Calculated properties

Q: What does HSE06 on r2SCAN geometries give for a Zn atom (bonded to 4 O at 1.93 to 2.04 Å) in InGaZnO4 (amorphous, low density, 5.24 g/cm³) (defect-free, quenched sample 4) (remark: such values missed their lab check; a learned potential made the glass)?
A: The quadrupole coupling C_Q of ⁶⁷Zn is 17.7 MHz.

Q: What does HSE06 on r2SCAN geometries give for a Zn atom (bonded to 4 O; 2.49 Å from the defect) at an O vacancy holding one H (charge +1; as H on metal; the missing O was bonded to 1 In and 3 Zn; nearest metals Zn at 1.7 Å, In at 2.1 Å, Zn at 2.2 Å, Zn at 2.5 Å and Zn at 3.1 Å) in amorphous InZnO_x (In/Zn = 1/3) (remark: such values missed their lab check; a learned potential made the glass; the sign means little, as η is near 1)?
A: The quadrupole coupling C_Q of ⁶⁷Zn is 18.9 MHz.

Q: What does LAK on r2SCAN geometries give for a Zn atom (bonded to 4 O; 3.41 Å from the defect) at an O vacancy holding one H (charge +1; as H on metal; the missing O was bonded to 2 In and 2 Zn; nearest metals Zn at 1.9 Å, In at 2.1 Å, In at 2.9 Å, Zn at 3.1 Å and Ga at 3.1 Å) in a-InGaZnO (In:Ga:Zn = 3:1:2) (remark: such values missed their lab check; a learned potential made the glass)?
A: The quadrupole coupling C_Q of ⁶⁷Zn is 17.0 MHz.